Simulation summary

HfSnO4 (space group Pmmm)
functional: DFT-r2SCAN
remark: without LO-TO splitting
maximum zone-center phonon frequency (no LO-TO splitting): 801 cm-1

GeS (space group Cmcm)
functional: r2SCAN+rVV10
remark: without LO-TO splitting
maximum zone-center phonon frequency (no LO-TO splitting): 426 cm-1

Ir2ZrCa (space group P4/mmm)
functional: DFT-HSE06
remark: without LO-TO splitting
maximum zone-center phonon frequency (no LO-TO splitting): 266 cm-1

GaIrRuTi (space group F-43m)
functional: DFT-PBEsol
remark: without LO-TO splitting
maximum zone-center phonon frequency (no LO-TO splitting): 248 cm-1